[RPBE on r²SCAN geometries] cubic ZrN (zirconium mononitride) (Fm-3m), copper diffusing by the vacancy mechanism, Zr sublattice, paired with V_Zr, rich limits at the elemental references or the onset of spontaneous vacancy formation, other compounds not considered (remark: the same calculation in r2SCAN missed its lab check; diffusion in real samples may be far faster): diffusion activation energy at the equilibrium vacancy concentration under Zr-rich conditions = 4.62 eV, diffusion activation energy at the equilibrium vacancy concentration under N-rich conditions = 2.65 eV
[transition-state theory on r²SCAN+rVV10] clean Mo(110) surface, reaction Ru(tmm)(CO)3 → Ru(tmm)(CO)2* + CO* (Ru(tmm)(CO)3 = tricarbonyl(trimethylenemethane)ruthenium), 1.12 nm² supercell, gas pressure 10 Pa (remark: this method missed its lab check on sticking probabilities; a lower path may exist; the adsorbed molecule has a nearly broken bond; the product can fall back, so it assumes a further step that takes 1 s): log10(r_net / s⁻¹) per site at 150 °C, competing reactions neglected = 2.7, log10(r_net / s⁻¹) per site at 250 °C, competing reactions neglected = 2.3, log10(r_net / s⁻¹) per site at 350 °C, competing reactions neglected = 2.1, log10(r_net / s⁻¹) per site at 450 °C, competing reactions neglected = 1.9
[HSE06] Mg5Ga2 (Ibam), r2SCAN structure, axes c < a < b: (ρ₀λ)_a, constant mean free path = 16.6 ×10⁻¹⁶ Ω m², product of bulk resistivity and electron mean free path for current along b, with constant mean free path = 14.7 ×10⁻¹⁶ Ω m², (ρ₀λ)_c, constant mean free path = 16.9 ×10⁻¹⁶ Ω m², ratio λ/⟨σ⟩ of mean free path to direction-averaged conductivity (constant λ) = 16.0 ×10⁻¹⁶ Ω m²
[RPBE//rev-vdW-DF2] Ni(EtCp)2 adsorbed on Ni/Si-terminated NiSi(111) precovered with 2.6 Si per nm², slab cell with a surface area of 1.54 nm² (remark: the same calculation in rev-vdW-DF2 missed its lab check on clean surfaces): adsorption energy E_ads (negative = bound) = -0.34 eV, ΔΔE_ads vs. clean surface (positive = weaker binding) = 0.25 eV
[optB88-vdW//r²SCAN+rVV10] a-HfO2 slab with 6.7 surface OH per nm², reaction [C4H9S]* + HfCp2Cl2 → Cl* + [C4H9S]Hf(C5H5)2Cl (HfCp2Cl2 = dichlorobis(cyclopentadienyl)hafnium) at a full inhibitor layer of butanethiol (bound by BuSH + OH* → C4H9S* + H2O; 3.3 per nm²), less one molecule per cell,, in-plane cell area 1.19 nm² (remark: not checked against measurements; from a constrained structure, not a true saddle; one patch of a glass that a learned potential made; the constraint may raise the top; the products lie above the transition state): ETS − E(separated reactants) = -0.05 eV
[RPBE] fcc metallic rhodium, zirconium-vacancy complex, at the energy minimum of the migration path (remark: the same calculation in PBEsol missed its lab check): algebraically smallest eigenvalue of Pij, the elastic dipole tensor (positive if the crystal expands) = -1.0 eV, intermediate principal elastic dipole component (sign convention: positive = expansive) = 2.8 eV, maximum eigenvalue of the elastic dipole tensor Pij (positive = expansive) = 4.0 eV
[r2SCAN] interstitial O near the interface of amorphous SiO2 on amorphous InGaZnO4, 6.2 Å into the amorphous InGaZnO4 from interface 2, bonded to 1 In + 1 O + 1 Zn at charge +2, bonded to 2 Ga + 1 In + 1 Zn at charge -2, Fermi level at the VBM of amorphous InGaZnO4, against O2 molecules (remark: one site in one model; not checked against measurements): formation energy of the +1 charge state = 0.85 eV, formation energy of the -1 charge state = 2.40 eV
[HSE06 on r²SCAN geometries] amorphous Ga2O3 (a-Ga2O3), Ga atom (bonded to 4 O; 3.52 Å from the defect) at interstitial H (charge +1; as a hydroxyl; nearest metals Ga at 2.4 Å, Ga at 2.5 Å, Ga at 2.6 Å, Ga at 2.6 Å and Ga at 2.7 Å) (remark: such values missed their lab check; a learned potential made the glass): gallium-71 quadrupolar coupling C_Q = -15.0 MHz
[detailed balance with unit sticking on r²SCAN+rVV10//rev-vdW-DF2] NO adspecies on the Si termination of tetragonal MoSi2(112) (remark: the same calculation in rev-vdW-DF2 missed its lab check on binding energies; the surface itself rearranges): log10 of the rate constant for desorption in s⁻¹ at 200 °C = -9.3, log10 of the rate constant for desorption in s⁻¹ at 300 °C = -4.7, log10 of the rate constant for desorption in s⁻¹ at 400 °C = -1.5
[r2SCAN] elemental silicon-I, tellurium at a substitutional site complexed with interstitial carbon, charge +2, C1 symmetry, local vibrational mode: the 2nd highest of 5: harmonic wavenumber = 710 cm^-1, harmonic wavenumber for a supercell of 64 lattice sites with single-k-point sampling = 716 cm^-1, harmonic frequency with ¹³C substituted for ¹²C at the defect C atom = 691 cm^-1
[PBEsol on HSE06 geometries] wurtzite GaN (P63mc), Fe on Ga's site next to a vacancy of N, charge +2, spin 2, about Cs symmetry: total spin population on the Fe atoms = 3.51 electrons, total spin population on the Ga atoms = -0.04 electrons, total spin population on the N atoms = 0.53 electrons
[r2SCAN] amorphous In-Ga-Zn-O (In:Ga:Zn = 1:1:4), Ga atom (bonded to 4 O; 3.81 Å from the defect) at interstitial H (charge +1; as a hydroxyl; nearest metals Zn at 2.3 Å, Zn at 2.4 Å, Zn at 2.4 Å, Zn at 2.6 Å and Zn at 2.7 Å) (remark: such values missed their lab check; a learned potential made the glass; includes a lasting rearrangement of the glass): gallium-71 quadrupolar coupling C_Q = -24.5 MHz, electric field gradient asymmetry parameter = 0.68
[CCSD(T)//PBE0-D3(BJ)] gas-phase reaction Hf(NMe2)3(StBu) → Hf(NMe2)3(SH) + Me2C=CH2 (remark: not checked against measurements): one-step activation enthalpy at 298 K = 230.3 kJ mol⁻¹
[PBE0-D3(BJ)//ωB97X-D3(BJ)] gas-phase dissociative electron attachment e⁻ + ZnMe(NHtBu) → ZnMe + NHtBu⁻ (remark: not checked against measurements): 0 K thermochemical threshold energy = 2.60 eV
[PBEsol] Al cluster with 4 atoms on Pt(111), unreacted on the surface (remark: the same calculation in r2SCAN+rVV10 missed its lab check; a larger cell may hold a lower, longer shape; rests on an intact structure that is metastable against reacting with the surface): energy of the heaped or upright form less the flat-lying form = 1.64 eV
[r2SCAN] amorphous In-Ga-Zn-O (In:Ga:Zn = 1:2:1), O atom (bonded to 2 Ga and 1 Zn; 2.87 Å from the defect) at an O vacancy (charge +2; the missing O was bonded to 2 In and 1 Ga; nearest metals Ga at 2.0 Å, In at 2.0 Å, In at 2.9 Å, In at 3.4 Å and Ga at 3.5 Å) (remark: such values missed their lab check; a learned potential made the glass; includes a lasting rearrangement of the glass): ¹⁷O C_Q = 4.99 MHz, electric field gradient asymmetry parameter = 0.81
[ωB97X-D3(BJ)] gaseous WHCl5⁺, doublet, rearranged, cation of: pentachlorohydridotungsten: zero point energy (ZPE) = 0.403 eV, smallest harmonic wavenumber = 53 cm^-1, maximum harmonic wavenumber ν̃_max = 2938 cm^-1
[TASK] near-interfacial nitrogen vacancy in the Al2O3/GaN(0001) system, 6.1-Å depth in GaN relative to interface 2, (000-1) (N-polar) GaN face adjoining Al2O3, bonded to 4 Ga atoms (remark: one site in one model; the same calculation in HSE06 missed its lab check): Hubbard U of the defect level, U_eff, with q = +1 as the middle charge state = 2.71 eV, Hubbard U of the defect level, U_eff, with q = 0 as the middle charge state = 0.07 eV
[HSE06] H interstitial in amorphous Ga-Zn-O (Ga:Zn = 1:2) (remark: a learned potential made the glass; not checked against measurements; the RPA puts such levels lower in energy): site-to-site standard deviation of the charge transition level ε(+1/-1) with the -1 state restricted to the hydride = 0.16 eV
[r2SCAN] cubic perovskite strontium titanium oxide, germanium atom occupying a titanium lattice site: Bader charge of the Ge atom in charge state 0 = 2.55 e
[r2SCAN] rutile titania, fluorine atom occupying an oxygen lattice site complexed with a fluorine atom occupying an oxygen lattice site, charge +2, atom: O with 3 Ti at 1.82 to 2.02 Å, 3.9 Å from the defect: ground-state Bader charge of O = -1.14 e, change in O Bader charge relative to the perfect crystal = 0.03 e
[CCSD(T)//ωB97X-D3(BJ)] gas-phase dissociative ionization e⁻ + CH2Ph → C7H6 (SMILES [CH]c1ccccc1) + H⁺ + 2 e⁻, parent molecule: benzyl radical (remark: not checked against measurements; a ground state's spin is unsure): 0 K thermochemical threshold energy = 18.31 eV
[r²SCAN-D4/SMD//B3LYP-D4] Mo–O bond cleavage in MoO2(OH)-OMoO2OH (a cluster model of MoO3) by HBr in aqueous solution, via initial addition of the incoming ligand to the metal, 1 M etchant as a preformed complex, 3 added explicit waters (remark: this method missed its lab check; includes the metal's uptake of water; the metal may hold too few waters; forms with a further bridge, which can be much lower, were left out): G(reactant complex) − G(separated reactants) at 25 °C = -5.7 kJ mol⁻¹, Gibbs free energy of the first transition state (Mo-Br bond formation) relative to the separated reactants at 25 °C = 18.3 kJ mol⁻¹, intermediate free energy referenced to the free reactants (bond not yet broken, entering group other than water bonded to the metal, 25 °C) = 12.5 kJ mol⁻¹, ΔG of the product complex vs. separated reactants (25 °C) = 15.0 kJ mol⁻¹
[PBE0-D4//rev-vdW-DF2] sublimation Cu2(C15H28N3)2(s) → Cu2(C15H28N3)2(g) (C15H28N3 has SMILES CN(C)C(=NC1CCCCC1)[N-]C1CCCCC1), crystal of discrete molecules packed in P-1, 2 f.u. in the primitive cell (remark: the same calculation in rev-vdW-DF2 missed its lab check on differences between like compounds): static sublimation energy without vibrational contributions = 162.1 kJ mol⁻¹, ΔH_sub(298 K) estimated as ΔE_static − 2RT = 157.2 kJ mol⁻¹, D4 term of the sublimation energy excluding zero-point and thermal effects = 200.0 kJ mol⁻¹
[PBE0-D3(BJ)] gaseous [GaH2(NH2)]2: d(Ga-H), centre to ligand = 1.554 Å, d(Ga-N), centre to ligand = 2.010 Å, IAO atomic charge at the Ga center = 0.58 e, Bader charge of the central Ga atom = 1.37 e, interatomic distance between the two central atoms = 2.931 Å
[rev-vdW-DF2 on r²SCAN+rVV10 geometries] non-crystalline Al2O3, reaction Al-O + H2S → Al-SH + H-O of one molecule with one Al-O bond, attack on the Al of one AlO5 unit, at a 1.88 Å bond selected for a low-lying TS and product, leaving O shared by 3 Al at 94° and 131° to that bond (remark: not checked against measurements; a learned potential made the glass; other bonds change too; the search is unsure in glasses with a metal): pre-reactive complex energy relative to the separated reactants (free molecule and empty glass) = 0.62 eV
[LAK on r²SCAN geometries] crystalline Si3Ge (P-4m2) with 3.8×10²⁰ cm⁻³ of Al impurities at 3.12% Ge-site occupancy, long-range-ordered alloy, regularly spaced neutral dopants, constrained to the pristine r2SCAN cell, no SO coupling (remark: the same calculation in HSE06 missed its lab check): computed hole-induced band gap change in the pristine host (jellium model, equal carrier density) = 0.007 eV, m*_opt (undoped host + jellium, same hole concentration) = 0.340 m_0, unscreened plasma energy of the undoped host at the same hole concentration with a jellium background = 1.24 eV
[transition-state theory on HSE06-D3(BJ)//r²SCAN+rVV10] amorphous Si3N4 with 4.3 NH2 and 4.3 NH per 100 Å² of surface, reaction [C2H3O2]* + Ru(PhEt)(Et-chd) → [C2H3O2]Ru(PhEt)* + Et-chd (Ru(PhEt)(Et-chd) = (1-ethyl-1,4-cyclohexadiene)(ethylbenzene)ruthenium) at a full inhibitor layer of acetic acid (bound by AcOH + NH2* → C2H3O2* + NH3; 4.3 per nm²), 1.16 nm² supercell, gas pressure 10 Pa (remark: not checked against measurements; crowded by its periodic images; from a constrained structure, not a true saddle; its edge-sharing tetrahedra may be unusually reactive; one patch of a glass that a learned potential made; the products lie above the transition state; the slab has a lower form; with estimated vibrations): log10(r_net / s⁻¹) per site at 150 °C, competing reactions neglected = -20.4, log10(r_net / s⁻¹) per site at 250 °C, competing reactions neglected = -16.4, log10(r_net / s⁻¹) per site at 350 °C, competing reactions neglected = -13.7
[scalar-relativistic r²SCAN] single gas-phase pair of neutral F and Mo atoms, sign convention: + for a positive Mo end, state: lowest found: μ(R = 0.2 Å) = -1.78 D, μ(R = 0.25 Å) = -1.77 D, μ(R = 0.3 Å) = -1.77 D, μ(R = 0.35 Å) = -1.83 D, μ(R = 0.4 Å) = -1.95 D, μ(R = 0.45 Å) = -2.32 D
[r2SCAN] amorphous InGaZnO4 cooled from the melt at 3 K/ps, In atom (bonded to 6 O; 3.83 Å from the defect) at interstitial H (charge -1; as H on metal; nearest metals In at 1.8 Å, Ga at 1.9 Å, Ga at 2.5 Å, Ga at 2.8 Å and In at 3.8 Å) (remark: not checked against measurements; a learned potential made the glass; usually not the lowest form at this charge; includes a lasting rearrangement of the glass; without the cell's charged background, about 0.2 eV higher per unit of positive charge; with the core hole its sign may differ): ΔEB(In 1s, initial state) with respect to the pristine-film In average = -0.64 eV, In 1s binding energy shift in the initial-state approximation, relative to the same atom without the defect = -0.03 eV
[r2SCAN] hexagonal TaN (tantalum mononitride) (P-6m2), WC-type phase, biaxial tension in (11-20), εxx = εyy, σzz = 0, z normal to the plane: change in volume when biaxially strained by 0.8% = 1.2 %, change in volume when biaxially strained by 2% = 3.0 %, change in volume when biaxially strained by 4% = 6.3 %, change in volume when biaxially strained by 6% = 9.7 %, change in volume when biaxially strained by 8% = 13.1 %, change in volume when biaxially strained by 10% = 16.6 %
[ωB97X-D3(BJ)] transition state of the gas-phase reaction WF6 + SiH3OSiOSiH3 → W(SiF(OSiH3)2)F5, singlet path; second reactant: a molecular model of a twofold Si, which is a silylene; surface modeled: silica: absolute frequency of the imaginary mode = 70 cm^-1, total Hirshfeld charge of the reactant 1 fragment = -0.35 e